r²SCAN run on HfCrMn (Imma) finished: unscreened Drude plasma frequency ħω_p = 3.36 eV, minimum unscreened plasma energy over polarizations = 3.03 eV, lowest plasmon energy ħω_pl = 8.78 eV, total solar absorptance of an opaque surface = 42 %, fraction of daylight transmitted by a 10-nm-thick film = 20 %, bandwidth of hyperbolic dispersion = 0.00 eV
r²SCAN run on HfRhIn5 (P4/mmm) finished: unscreened Drude plasma frequency ħω_p = 5.03 eV, minimum unscreened plasma energy over polarizations = 3.78 eV, lowest plasmon energy ħω_pl = 12.55 eV, total solar absorptance of an opaque surface = 41 %, fraction of daylight transmitted by a 10-nm-thick film = 22 %, bandwidth of hyperbolic dispersion = 0.00 eV
r²SCAN run on SrCaZn2 (Pmc21) finished: unscreened Drude plasma frequency ħω_p = 3.79 eV, minimum unscreened plasma energy over polarizations = 2.56 eV, lowest plasmon energy ħω_pl = 9.97 eV, plasmonic figure of merit −ε′/ε″ at 633 nm = 1.3, total solar absorptance of an opaque surface = 29 %, fraction of daylight transmitted by a 10-nm-thick film = 49 %
r²SCAN run on Sc-Rh-Al compound Sc2RhAl3 (#166) finished: unscreened Drude plasma frequency ħω_p = 4.29 eV, lowest plasmon energy ħω_pl = 16.05 eV, plasmonic figure of merit −ε′/ε″ at 633 nm = 0.43, total solar absorptance of an opaque surface = 39 %, fraction of daylight transmitted by a 10-nm-thick film = 34 %, bandwidth of hyperbolic dispersion = 0.00 eV
r²SCAN run on Sr-Ag-In compound SrAg3In4 (#123) finished: unscreened Drude plasma frequency ħω_p = 6.23 eV, minimum unscreened plasma energy over polarizations = 4.48 eV, lowest plasmon energy ħω_pl = 9.98 eV, plasmonic figure of merit −ε′/ε″ at 633 nm = 1.3, total solar absorptance of an opaque surface = 24 %, fraction of daylight transmitted by a 10-nm-thick film = 29 %
r2SCAN+rVV10 run on PtRh3Te8 (platinum rhodium telluride) (#12) finished: unscreened Drude plasma frequency ħω_p = 4.61 eV, minimum unscreened plasma energy over polarizations = 3.79 eV, lowest plasmon energy ħω_pl = 18.98 eV, plasmonic figure of merit −ε′/ε″ at 633 nm = 0.02, total solar absorptance of an opaque surface = 41 %, fraction of daylight transmitted by a 10-nm-thick film = 21 %
r²SCAN run on Ca-Ir-Al compound CaIr2Al5 (#71) finished: unscreened Drude plasma frequency ħω_p = 4.65 eV, minimum unscreened plasma energy over polarizations = 3.94 eV, lowest plasmon energy ħω_pl = 16.85 eV, plasmonic figure of merit −ε′/ε″ at 633 nm = 0.44, total solar absorptance of an opaque surface = 38 %, fraction of daylight transmitted by a 10-nm-thick film = 33 %
r²SCAN run on Sr2Au2Ge (C2/m) finished: unscreened Drude plasma frequency ħω_p = 2.40 eV, minimum unscreened plasma energy over polarizations = 1.20 eV, lowest plasmon energy ħω_pl = 3.41 eV, above-plasmon transparency window width = 0.00 eV, plasmonic figure of merit −ε′/ε″ at 633 nm = 0.31, total solar absorptance of an opaque surface = 46 %
r²SCAN run on Ni4CuGe (C2/m) finished: unscreened Drude plasma frequency ħω_p = 4.99 eV, minimum unscreened plasma energy over polarizations = 4.58 eV, lowest plasmon energy ħω_pl = 18.11 eV, plasmonic figure of merit −ε′/ε″ at 633 nm = 0.48, total solar absorptance of an opaque surface = 35 %, fraction of daylight transmitted by a 10-nm-thick film = 30 %
r²SCAN run on Sr2Ni4BiSb3 (P-4m2) finished: unscreened Drude plasma frequency ħω_p = 3.54 eV, minimum unscreened plasma energy over polarizations = 2.27 eV, lowest plasmon energy ħω_pl = 14.11 eV, plasmonic figure of merit −ε′/ε″ at 633 nm = 0.32, total solar absorptance of an opaque surface = 45 %, fraction of daylight transmitted by a 10-nm-thick film = 49 %
r²SCAN run on Ca-Au-Al compound Ca2Au4Al5 (#69) finished: unscreened Drude plasma frequency ħω_p = 4.11 eV, minimum unscreened plasma energy over polarizations = 3.25 eV, lowest plasmon energy ħω_pl = 11.99 eV, plasmonic figure of merit −ε′/ε″ at 633 nm = 0.31, total solar absorptance of an opaque surface = 36 %, fraction of daylight transmitted by a 10-nm-thick film = 22 %
r²SCAN run on Ni-Cu-Zn compound NiCu5Zn (#8) finished: unscreened Drude plasma frequency ħω_p = 7.35 eV, minimum unscreened plasma energy over polarizations = 7.26 eV, lowest plasmon energy ħω_pl = 10.71 eV, plasmonic figure of merit −ε′/ε″ at 633 nm = 0.77, total solar absorptance of an opaque surface = 27 %, fraction of daylight transmitted by a 10-nm-thick film = 28 %
r²SCAN run on Mg-In-Sn compound Mg7InSn2 (#139) finished: unscreened Drude plasma frequency ħω_p = 3.44 eV, minimum unscreened plasma energy over polarizations = 2.38 eV, lowest plasmon energy ħω_pl = 11.87 eV, total solar absorptance of an opaque surface = 41 %, fraction of daylight transmitted by a 10-nm-thick film = 9 %, bandwidth of hyperbolic dispersion = 0.00 eV
r²SCAN run on Mo4ZnGaC2 (molybdenum zinc gallium carbide) (#187) finished: unscreened Drude plasma frequency ħω_p = 4.55 eV, minimum unscreened plasma energy over polarizations = 2.37 eV, lowest plasmon energy ħω_pl = 20.42 eV, total solar absorptance of an opaque surface = 45 %, fraction of daylight transmitted by a 10-nm-thick film = 28 %, bandwidth of hyperbolic dispersion = 0.00 eV
r2SCAN+rVV10 run on Ag2InSiTe4 (Fmm2) finished: unscreened Drude plasma frequency ħω_p = 2.80 eV, minimum unscreened plasma energy over polarizations = 1.03 eV, lowest plasmon energy ħω_pl = 13.64 eV, interband absorption onset energy = 0.98 eV, total solar absorptance of an opaque surface = 67 %, fraction of daylight transmitted by a 10-nm-thick film = 60 %
r²SCAN run on RhPdP (rhodium palladium phosphide) (#62) finished: unscreened Drude plasma frequency ħω_p = 2.61 eV, minimum unscreened plasma energy over polarizations = 2.43 eV, lowest plasmon energy ħω_pl = 20.01 eV, total solar absorptance of an opaque surface = 47 %, fraction of daylight transmitted by a 10-nm-thick film = 26 %, bandwidth of hyperbolic dispersion = 0.00 eV